Crystal  Symmetry  Case  Functional  Remark  Result
lone Ru adatom on 1.5% biaxially compressed Rh(111)  -  -  DFT (PBEsol)  -  distance to the nearest Rh atom (at its lowest site) 2.39 Å; height above the clean surface's outermost atom (at its lowest site) 1.83 Å; Bader charge (at its lowest site) 0.20 e; magnitude of its Hirshfeld spin moment (at its lowest site) 1.55 μB; energy in the hcp hollow less that in the fcc hollow -0.045 eV
elementary step SiH4* → SiH3* + H* on the Si-terminated (111) surface of CoSi2 at a preadsorbed Si coverage of 16.1 nm⁻²  -  1.12 nm² cell  r²SCAN+rVV10//rev-vdW-DF2  the same calculation in rev-vdW-DF2 missed its lab check on clean surfaces' barriers  activation barrier from the adsorbed reactant 0.54 eV; reverse activation barrier from the separately adsorbed products 1.68 eV; energy of the transition state relative to the gas-phase reactant 0.34 eV
gaseous Se(SMe)2  -  -  PBE0-D3(BJ)  -  dipole moment 0.93 D; HOMO energy -6.65 eV; calculated HOMO-LUMO gap 5.44 eV; zero-point energy 205.9 kJ/mol; standard entropy at 298 K 382 J/(mol K); harmonic wavenumber of the strongest infrared band 3056 cm-1
reaction CuCl* → Cu* + Cl* on Al-terminated θ-CuAl2(001) precovered with 4.1 CH3 per nm²  -  1.46 nm² cell  harmonic transition-state theory on r²SCAN+rVV10//rev-vdW-DF2  the same calculation in rev-vdW-DF2 missed its lab check on clean surfaces' barriers; the surface itself rearranges; an adsorbed atom has sunk below the surface; no saddle, as the path falls straight to the products  log10 of the backward rate constant in s⁻¹ (300 °C, per site at unit coverages) 5.7
fully strained (unrelaxed in-plane) epitaxial Pt layer on Pd(100)  -  -  DFT (PBEsol)  the same calculation in r2SCAN+rVV10 missed its lab check on wetting  energy per atom to add monolayer 1 from the unstrained bulk metal (negative if it wets) 0.10 eV; energy per atom to add monolayer 2 from the unstrained bulk metal 0.00 eV; energy per atom to add monolayer 3 from the unstrained bulk metal 0.00 eV; change in surface energy from the first monolayer, against the bulk metal 0.22 J/m²; energy per atom to bury the first monolayer under the substrate's top layer -0.16 eV
the gas-phase dissociative ionization e⁻ + WCl5(C2H4) → WCl4(C2H4) + Cl⁺ + 2 e⁻  -  -  r²SCAN-D4//ωB97X-D3(BJ)  not checked against measurements; a ground state's spin is unsure  thermochemical threshold energy at 0 K 15.59 eV
quartz (silica)  P3221  fluorine–phosphorus defect pair (F_O–P_Si), charge -1, spin 1/2, about C1 symmetry, nucleus: Si with 4 O at 1.59 to 1.63 Å, 4.38 Å from the atom with the most spin  hybrid DFT (HSE06)  this charge is never the stable one; the isotropic part lacks core polarization  principal ²⁹Si hyperfine value (smallest in size) -34.5 MHz; principal ²⁹Si hyperfine value (middle in size) -34.5 MHz; principal ²⁹Si hyperfine value (largest in size) -39.1 MHz
thermal ALD of Mo on Mo(110) from Mo((CH3)3CN)2Cl2, then NH3, then H2  -  doses: 10 Pa for 2 s then 100 Pa for 10 s then 100 Pa for 10 s, with 5 s purges  a mean-field microkinetic model on optB88-vdW//rev-vdW-DF2 (worse than guessing on published processes)  this model missed its lab check; the model has no sink for the precursor's carbon, so any that stays limits growth; no growth of Mo, with solid C favoured; that may be false, as this functional puts deposition too far uphill; not yet steady  net Mo growth per cycle (300 °C) 0.012 atoms/nm²
pristine NiAl (110) facet  -  S atom (bonded to 2 Ni and 2 Al of the surface) of reacted SF4 (split into S (on Al and Ni), 2 × F (on Al and Ni) and 2 × F (on Al)), coverage 1.08 per nm²  RPBE ΔSCF on r²SCAN+rVV10 geometries  its lab check passed, but had no case like this; other products may be lower  core-level S 2p3/2 binding energy (from the Fermi level, calibrated to one measured line) 161.46 eV
a-InGaZnO (In:Ga:Zn = 10:1:1)  -  In atom (bonded to 6 O; 3.23 Å from the defect) at an O vacancy holding one H (charge -1; as H on metal; the missing O was bonded to 3 In and 1 Zn; nearest metals In at 1.7 Å, In at 2.0 Å, In at 2.3 Å, In at 3.5 Å and In at 3.9 Å)  DFT (r2SCAN)  such values missed their lab check, which had only other elements; a learned potential made the glass; it may ionize in a larger cell; metals trap two of the electrons, and in HSE06 such forms are almost never as stable as charge +1  quadrupole coupling C_Q of ¹¹⁵In -182 MHz; field-gradient asymmetry η 0.30
amorphous Ga2O3  -  O atom (of a hydroxyl; neighbours Ga at 1.85 Å (which has 4 O), Ga at 1.94 Å (5 O); H at 1.008 Å; 1.01 Å from the defect) at interstitial H (charge +1; as a hydroxyl; nearest metals Ga at 2.2 Å, Ga at 2.3 Å, Ga at 2.6 Å, Ga at 2.9 Å and Ga at 2.9 Å)  r²SCAN with a full core hole  such values missed their lab check; a learned potential made the glass; includes a lasting rearrangement of the glass  shift of the onset of the O K-edge absorption (relative to the same atom without the defect) 1.45 eV; shift of the centroid of the O K-edge absorption (relative to the same atom without the defect) 1.07 eV
H-covered Si(001)-(2×1) with unrebonded SB step edges, apart from the reacting sites  -  reaction GeH2(g) → GeH2* (addition to dangling bonds; the Ge atom bridges the two sites) at two neighbouring atoms of a step's edge (bare Si and bare Si), 4.73 nm² cell  r²SCAN+rVV10  a structure isn't fully relaxed; one of the step's bonds has already formed  zero-point correction to the adsorption energy before reaction 0.11 eV
TiI4 on an a-Al2O3 surface with an OH density of 7.2 nm⁻²  -  coverage 0.90 per nm², intact  RPBE-D3//r²SCAN+rVV10  not checked against measurements; partly dissociated, with a bond stretched by over 18%; one small patch, and a learned potential made the glass; the surface is metastable, as it has a lower form; a bond of the surface opens  adsorption energy (negative if bound) -1.33 eV
TiN(100) (clean surface)  -  reaction [C2H3O2]* + MoCp2H2 → H* + [C2H3O2]MoH(C5H5)2* (MoCp2H2 = bis(cyclopentadienyl)dihydridomolybdenum) at a full inhibitor layer of acetic acid (bound by AcOH → C2H3O2* + ½ H2; 5.6 per nm²), 1.78 nm² cell  r²SCAN+rVV10  an unconfirmed saddle  Bader charge of the reacting Ti atom at the transition state 1.92 e; Bader charge of the reacting O atom at the transition state -1.27 e; Bader charge of the reacting Mo atom at the transition state 1.47 e; Bader charge of the reacting H atom at the transition state -0.45 e
orthorhombic titanium disilicide  Fddd  phosphorus in an interstitial position (P_i), another low site, P takes a site of Si and pushes that atom out, P next to 5 Si and 5 Ti, host Si displaced off the lattice sites, 0.21 Å from the nearest ideal Si site  DFT (r2SCAN)  -  shortest P-Si distance 2.33 Å; shortest P-Ti distance 2.41 Å
reaction Mo((CH3)3CN)2(N(CH3)2)* → Mo((CH3)3CN)2* + N(CH3)2* on Si-terminated tetragonal MoSi2(112)  -  -  harmonic transition-state theory on rev-vdW-DF2  this method missed its lab check on barriers; the barrier may be too low, as DFT didn't follow the whole path  log10 of the forward rate constant in s⁻¹ (200 °C) 9.8; log10 of the forward rate constant in s⁻¹ (300 °C) 10.5; log10 of the forward rate constant in s⁻¹ (400 °C) 10.9; log10 of the backward rate constant in s⁻¹ (300 °C, per site at unit coverages) 3.0
amorphous In-Zn-O with In:Zn = 1:2  -  In atom (with a share of the trapped electrons; neighbours O at 2.07, 2.11, 2.26 and 2.33 Å; nearest metal In at 3.05 Å; 2.78 Å from the defect) at interstitial H (charge -1; as a hydroxyl; nearest metals Zn at 2.4 Å, Zn at 2.5 Å, In at 2.6 Å, In at 2.6 Å and In at 2.8 Å)  DFT (r2SCAN)  not checked against measurements; a learned potential made the glass; it may ionize in a larger cell; metals trap two of the electrons, and in HSE06 such forms are almost never as stable as charge +1; includes a lasting rearrangement of the glass; without the cell's charged background, about 0.2 eV higher per unit of positive charge; with the core hole its sign may differ  initial-state In 1s binding-energy shift (relative to its element's mean in the defect-free film) 0.07 eV; initial-state In 1s binding-energy shift (relative to the same atom without the defect) 0.28 eV
bare (111)-oriented copper surface  -  surface Cu atom (bonded to 9 Cu, and to 2 Al of the adsorbate; 0.1 Å above the adsorbate-free surface's top heavy atom) beside reacted Al2Cl6 (split into Al2Cl5 (on Cu) and Cl (on Cu)), coverage 1.14 per nm²  r²SCAN ΔSCF on r²SCAN+rVV10 geometries  its lab check passed, but had no case like this; other products may be lower  core-level Cu 2p3/2 binding energy (from the Fermi level, calibrated to one measured line) 933.21 eV; core-level Cu 2p3/2 binding-energy shift (relative to the substrate's own line) 0.41 eV; initial-state part of the Cu 2p3/2 shift (relative to the substrate's own line) 0.60 eV; final-state (screening) part of the Cu 2p3/2 shift (relative to the substrate's own line) -0.19 eV
interstitial oxygen in amorphous indium gallium zinc oxide (In:Ga:Zn = 3:2:1)  -  charge -1, with O bonded to In at 2.08 Å, In at 2.16 Å, In at 2.25 Å  DFT (r2SCAN)  a learned potential made the glass  Bader charge of that O -1.02 e
InGaZnO4 in a low-density amorphous state at 5.24 g/cm³  -  H atom (neighbours In at 1.75 Å (which has 3 O); nearest O at 2.97 and 2.97 Å) at an O vacancy holding one H (charge 0; as H on metal; the missing O was bonded to 2 In and 2 Zn; nearest metals In at 2.1 Å, Zn at 2.4 Å, In at 2.4 Å, Zn at 2.6 Å and Ga at 4.1 Å)  HSE06 on r²SCAN geometries  a learned potential made the glass; this form is never the stable one in HSE06  net s spin on the atom (in its PAW sphere) 0.003 electrons
amorphous In-Ga-Zn oxide (In:Ga:Zn = 2:1:3)  -  Ga atom (bonded to 4 O; to 5 O without the defect; 2.28 Å from the defect) at an O vacancy holding one H (charge +1; as H on metal; the missing O was bonded to 1 In, 2 Ga and 1 Zn; nearest metals Ga at 1.8 Å, Zn at 2.0 Å, Ga at 2.3 Å, In at 2.6 Å and In at 3.3 Å)  DFT (r2SCAN)  such values missed their lab check; a learned potential made the glass  quadrupole coupling C_Q of ⁷¹Ga -27.1 MHz; field-gradient asymmetry η 0.23
native copper oxide modeled as Cu2O(100) with 5.6 bridging OH nm⁻²  -  reaction Hacac → acac* + H* (by O-H scission; Hacac = acetylacetone (enol)), 1.43 nm² cell, gas at 10 Pa  transition-state theory on optB88-vdW//r²SCAN+rVV10  r2SCAN+rVV10 missed its lab check on sticking probabilities; the product can fall back, so it assumes a further step that takes 1 s; with estimated vibrations  log10 of the net rate per site in s⁻¹, ignoring competing reactions (150 °C) -3.2; log10 of the net rate per site in s⁻¹, ignoring competing reactions (250 °C) -5.2; log10 of the net rate per site in s⁻¹, ignoring competing reactions (350 °C) -6.5; log10 of the net rate per site in s⁻¹, ignoring competing reactions (450 °C) -7.5
polar orthorhombic (Pca21) ZrO2 with Nb on 6.25% of the cation sites and N on 3.12% of the anion sites  -  stress-free, one quasi-random Zr30Nb2O62N2 cell  DFT (r2SCAN)  not checked against measurements  lattice constant a 5.287 Å; lattice constant b 5.061 Å; lattice constant c 5.094 Å
Si dangling bond (backed by two Si and one Ge) with N in place of the Si near the interface of HfO2/SiO2 on Si0.75Ge0.25(001) strained to Si  -  0.5 Å into the Si0.75Ge0.25 from interface 1, the upper (001) face of Si0.75Ge0.25 against SiO2  DFT (r2SCAN)  one site in one model; one charge is only metastable; the same calculation in HSE06 missed its lab check  transition level above valence band of Si0.75Ge0.25 (0/-1) 0.67 eV; transition level above valence band of Si0.75Ge0.25 (-1/-2) 0.84 eV
the product complex of the gas-phase ligand exchange SiCl4 + AlI3 → SiCl3I + AlClI2  -  singlet  PBE0-D3(BJ)//ωB97X-D3(BJ)  not checked against measurements  enthalpy at 298 K relative to the separated reactants -25.7 kJ/mol
the gas-phase dissociative ionization e⁻ + SiF(NMe2)2 → Si(NMe2)2 + F⁺ + 2 e⁻  -  -  B2GP-PLYP-D3(BJ)//ωB97X-D3(BJ)  not checked against measurements  thermochemical threshold energy at 0 K 22.04 eV
Cl-terminated m-HfO2(-111) (9.2 Cl nm⁻²)  -  reaction Hf* + 4 Cl* + 4 CH3OH(g) → Hf vacancy + Hf(OCH3)4(g) + 4 HCl(g) at a top Hf atom (originally bonded to 4 O and 3 Cl), 1.31 nm² cell  rev-vdW-DF2//r²SCAN+rVV10  r2SCAN+rVV10 missed its lab check on which materials etch; includes the strain of a crowded layer; may include a rearrangement of the surface  overall reaction energy per atom removed 1.73 eV
vapor-phase conversion of Al(CH3)2Cl and Al(C2H5)3 into Al(C2H5)(CH3)2 and Al(C2H5)2Cl by exchange of ligands  -  -  CCSD(T)//ωB97X-D3(BJ)  not checked against measurements  reaction enthalpy at 298 K -1.0 kJ/mol
amorphous In-Zn oxide (In:Zn = 5:1)  -  In atom (bonded to 5 O; 2.84 Å from the defect) at interstitial H (charge -1; as a hydroxyl; nearest metals In at 2.4 Å, In at 2.7 Å, In at 2.7 Å, In at 2.7 Å and In at 2.8 Å)  LAK on r²SCAN geometries  such values missed their lab check, which had only other elements; a learned potential made the glass; it may ionize in a larger cell; metals trap two of the electrons, and in HSE06 such forms are almost never as stable as charge +1  quadrupole coupling C_Q of ¹¹⁵In 199 MHz
4H-silicon carbide  -  carbon–oxygen defect pair (C_Si–O_C), 4H polytype, charge +2, Cs symmetry, local vibrational mode: the 2nd highest of 2  HSE06 at r²SCAN's lattice  may lie within the host's longitudinal optical band  harmonic wavenumber 1039 cm-1
rhombohedral yttrium oxyfluoride  R-3m  hydrogen at the oxygen position (H_O)  DFT (r2SCAN)  -  distance from the H atom to its nearest neighbour, Y (charge -1) 2.25 Å; displacement of the H atom from the lattice site (charge -1) 1.89 Å
a-InGaZnO (In:Ga:Zn = 2:2:1)  -  O atom (bonded to 1 In, 2 Ga and 1 Zn; to 1 In and 2 Ga without the defect; 3.71 Å from the defect) at interstitial H (charge -1; as a hydroxyl; nearest metals In at 2.5 Å, In at 2.7 Å, Ga at 2.8 Å, In at 2.8 Å and In at 2.9 Å)  LAK on r²SCAN geometries  such values missed their lab check; a learned potential made the glass; metals trap two of the electrons, and in HSE06 such forms are almost never as stable as charge +1  quadrupole coupling C_Q of ¹⁷O -2.42 MHz